First-principles data

Calculations on the reaction CoCp(CO)2* → CoCp(CO)* + CO* on Co/Si-terminated CoSi2(110) with RPBE//rev-vdW-DF2 (remark: this method puts whole depositions too far uphill) yield a reaction energy with each species adsorbed separately of -1.46 eV. Calculations on Rh at the Cu Σ3 (111)[1-10] symmetric tilt GB (fcc) (one segregated atom for every 0.66 nm² of boundary) with DFT-PBEsol (remark: the same calculation in r2SCAN missed its lab check) yield a segregation energy at the most stable site, relative to a substitutional site in bulk Cu (negative = favorable segregation) of 0.04 eV. Calculations on the aqueous cleavage of the Hf-N bond of Hf(NH2)3-NHHf(NH2)3 (a cluster model of a nitrogen-rich nitride of Hf) by H2O2 (keeping its O-O bond) (3 extra explicit H2O, [etchant] = 1 M, incoming ligand coordinates to the metal first) with r2SCAN-D4/SMD//B3LYP-D4 (remark: this method missed its lab check; in ωB97M-V/SMD it lies below a neighboring minimum, so is no barrier from that side; includes the metal's uptake of water; the metal may hold too few waters; forms with a further bridge, which can be much lower, were left out) yield a ΔG‡(TS1) vs. separated reactants (Hf–O formation, 25 °C) of -349.6 kJ/mol. Calculations on Si on Y's site next to interstitial O in cubic Y2O3 in Ia-3 (in its lowest form at each charge) with DFT-r2SCAN (remark: the pair may not be bound; not checked against measurements) yield a transition level (3-/-) above E_v of 4.47 eV, a shift per unit pressure of the (-1/-3) defect level measured from the valence band edge, E_T − E_V of 20 meV/GPa and a ∂(E_CBM − ε(-1/-3))/∂P of 7 meV/GPa. With DFT-HSE06, we obtain for an indium–chromium defect pair (In_Si–Cr_i) in c-Si (charge 0, spin 5/2, about C3v symmetry, nucleus: Si with 4 Si at 2.35 to 2.42 Å and 1 Cr at 2.74 Å, 2.74 Å from the atom with the most spin, mean of 3 alike) (remark: the isotropic part lacks core polarization) an A_iso(²⁹Si) of 2.88 MHz and an anisotropic ²⁹Si hyperfine constant b (A∥ = a + 2b) of -1.40 MHz. With RPBE on r2SCAN geometries, we obtain for amorphous Ru50Ti50 with one added La atom (seeded in the largest open-volume sites and relaxed, site-averaged) (remark: the same calculation in r2SCAN missed its lab check; a learned potential made the glass; single hops understate the barrier to diffusion) a minimum single-hop barrier of 1.18 eV. With RPBE, we obtain for a gallium dangling bond back-bonded to three nitrogen atoms near the interface of SiO2 on polar GaN faces (0.7 Å into the GaN from interface 1, the Ga face, (0001), of GaN against SiO2, total charge 0, reaction: among the atoms of Ga-H + HF, a step that breaks Ga-O and F-H and forms Ga-F and H-H) (remark: one path at one site in one model; a more direct path may be much lower; the H2 is bound to the site; an end point may not be fully relaxed; the top is that of the reactants' approach, before the bond breaks; more than one step, with one saddle converged; not checked against measurements) a transition-state energy E_TS referenced to the isolated neutral passivated dangling bond and HF(g) of 0.61 eV. Calculations on an O atom (bonded to 2 In and 2 Zn; 3.24 Å from the defect) at an O vacancy holding two H (charge +2; as one H on metal and a hydroxyl; the missing O was bonded to 3 In and 1 Zn; nearest metals Zn at 1.7 Å, In at 2.0 Å, In at 2.6 Å, In at 3.0 Å and In at 3.6 Å) in a-InZnO (In:Zn = 1:3) with DFT-r2SCAN (remark: such values missed their lab check; a learned potential made the glass; the sign means little, as η is near 1) yield a ¹⁷O quadrupolar coupling constant C_Q of -2.02 MHz and an electric field gradient asymmetry parameter of 0.93.